First-principles data

crystal & case & functional & remark & shortest In–C interatomic distance [Å] & shortest In–N interatomic distance [Å] \\
\hline
gaseous InMe2(iPr-amd)⁻ & doublet, rearranged, anion of: (N,N'-diisopropylacetamidinato)dimethylindium & ωB97X-D3(BJ) & the ion is at best metastable & 2.216 & 2.229 \\